At the r2SCAN+rVV10+SOC level, Ti₂PdSi₂ (space group C2/m, no. 12) shows a density of states within about 0.4 eV of the Fermi energy of 0.574 states/eV per atom. According to GAM, Ru₂In₃Pb (space group Fmmm, no. 69) has a density of states within about 0.4 eV of the Fermi energy of 0.625 states/eV per atom.